DFT results

| compound | symmetry | system | theory | remark | result |
|---|---|---|---|---|---|
| MoFe4 | I4/mmm | - | PBEsol | - | ΔE_f 0.05 eV/atom |
| Au2AgInSb | P3m1 | neutral Ag-on-Sb antisite, 30-atom cell | OFR2 | - | electronic density of states near the Fermi level (within about 0.4 eV) 0.352 states/eV per atom |
| TaFeAs | Pnma | - | r²SCAN | - | a-axis length 6.257 Å; unit-cell parameter b 3.722 Å; length of lattice vector c 7.040 Å |
| Ti2MoC2Si | P63mc | Zr_Ti defect (3-fold site), 1-in-16 replacement | r²SCAN | - | a-axis length 3.084 Å; length of lattice vector c 17.45 Å; avg. dopant–NN distance (3 neighbors) 2.226 Å; volume change per atom 1.098 % |
| Hf2SnSb3 | P-4m2 | neutral Sn vacancy, 24-atom cell | PBEsol | - | electronic density of states near the Fermi level (within about 0.4 eV) 0.364 states/eV per atom |
| VWCr2 | Fm-3m | - | MACE-MPA-0 (machine-learned potential) | - | average volume per atom 13.3 Å3/atom |
| Sr2PtH4 | I4/mmm | - | PBE0 | - | calculated max. energy gap near E_F 1.997 eV; calculated HOMO-LUMO gap 1.997 eV |
| LaCoC | P42/mmc | neutral H_i defect, cell size N_atoms = 24 | r²SCAN | - | largest atomic shift in the host crystal 0.175 Å |
| Sc4AgCu2Zn | R-3m | Pt_Cu defect, 1-in-8 replacement | HISS | - | electronic density of states near the Fermi level (within about 0.4 eV) 0.523 states/eV per atom |
| TlBr2I | C2/m | Se_Br defect, 1-in-16 replacement | MGGAC | - | M_tot per cell 1.008 μ_B; maximum spin magnetic moment on a single atom 0.405 μ_B |
| Mg2HfZn3 | P4/mmm | - | PET-OMAD-S (machine-learned potential) | without LO-TO splitting | top zone-centre optical mode 235 cm⁻¹ |
| rhombohedral Al₆C₃N₂ | R3̄m | bismuth at the aluminum position (next to 3 C), 1 out of 18 | LDA | - | calculated HOMO-LUMO gap 0.000 eV |